Computed values

With DFT (r2SCAN), we obtain for Ge₄S₃Se [C2/m] a ⟨dNN⟩ (Ge site, 6-fold coordination) of 2.724 Å. Calculations on ZrHfGe₂O₈ [C2/m] with DFT (PBE) yield a ⟨dNN⟩ (Ge site, 6-fold coordination) of 1.957 Å. With DFT (PBEsol), we obtain for Nb₂Ta₈Ge₅ [C2/m] a ⟨dNN⟩ (Ge site, 6-fold coordination) of 2.627 Å. With PBE+D3(BJ), we obtain for Ge₄S₆TeSe [Pm] a ⟨dNN⟩ (Ge site, 6-fold coordination) of 2.495 Å.